According to DD-RSH-CAM, a ruthenium-for-aluminum substitution (Ru_Al) in ordered In₀.₂₅Al₀.₇₅As (P-43m) (chemically ordered alloy) has a closest ruthenium–arsenic distance, charge state -2 of 2.48 Å and an off-center distance of the Ru dopant, charge state -2 of 0.01 Å.